Computed values

HISS run on tavorite FO4PV finished: calculated E_LUMO − E_HOMO = 3.987 eV, maximum site-projected spin moment = 0.863 μB
MACE-MPA-0 (machine-learned potential) run on germanium(IV) nitride [P31c], Na dopant on a Ge site (Na_Ge) (site 2 of 2), substitution level 1/12 finished: ΔE_sub = 5.25 eV